Computed values

When the etch step (*O)3SiH + H2O(g) → (*O)3Si(OH) + H2(g) (H2O replacing H) on α-cristobalite SiO2(101) with 4.9 Si-H per nm² (in-plane cell area of 1.63 nm²) is calculated with transition-state theory on HSE06-D3(BJ)//r2SCAN+rVV10 (remark: r2SCAN+rVV10 missed its lab check on barriers), the log10 of the rate of crossing the barrier in s⁻¹ (from the gas at 1 Torr, per free site, 25 °C) is -21.4, the log10 of the rate of crossing the barrier in s⁻¹ (from the gas at 1 Torr, per free site, 250 °C) is -11.3, the log10 of the rate of crossing the barrier in s⁻¹ (from the gas at 1 Torr, per free site, 600 °C) is -5.8, the log10 of the rate constant of crossing the barrier in s⁻¹ (from the adsorbed state, 25 °C) is -14.7 and the log10 of the rate constant of crossing the barrier in s⁻¹ (from the adsorbed state, 250 °C) is -3.7.

When the reaction BCl3(g) → BCl2* + Cl* (dissociative adsorption) at the two atoms of one dimer (bare Si and bare Si) on Si(001) 2x1 (rest of the surface covered with Cl) (simulation cell of area 2.36 nm²) is calculated with transition-state theory on HSE06-D3(BJ)//r2SCAN+rVV10 with a ωB97M-V cluster correction (remark: r2SCAN+rVV10 missed its lab check on barriers; a barrierless path may exist), the log10 of the rate of crossing the barrier in s⁻¹ (from the gas at 1 Torr, per free site, 400 °C) is 2.8, the log10 of the rate of crossing the barrier in s⁻¹ (from the gas at 1 Torr, per free site, 600 °C) is 2.6, the log10 of the rate of crossing the barrier in s⁻¹ (from the gas at 1 Torr, per free site, 800 °C) is 2.6, the log10 of the rate of crossing the barrier in s⁻¹ (from the gas at 1 Torr, per free site, 1000 °C) is 2.6, the log10 of the rate constant of crossing the barrier in s⁻¹ (from the adsorbed state, 400 °C) is 10.7 and the log10 of the rate constant of crossing the barrier in s⁻¹ (from the adsorbed state, 600 °C) is 11.0.

When the reaction PH3(g) + Cl* → PH2* + HCl(g) (exchange with a surface group; the two bonds swap partners) at a surface Ge atom next to Si on Cl-covered Si(001)-2×1 (surface supercell of 2.36 nm²) is calculated with transition-state theory on rev-vdW-DF2//r2SCAN+rVV10 (remark: not checked against measurements), the log10 of the rate of crossing the barrier in s⁻¹ (from the gas at 1 Torr, per free site, 400 °C) is -2.0, the log10 of the rate of crossing the barrier in s⁻¹ (from the gas at 1 Torr, per free site, 600 °C) is -1.0, the log10 of the rate of crossing the barrier in s⁻¹ (from the gas at 1 Torr, per free site, 800 °C) is -0.3 and the log10 of the rate of crossing the barrier in s⁻¹ (from the gas at 1 Torr, per free site, 1000 °C) is 0.2.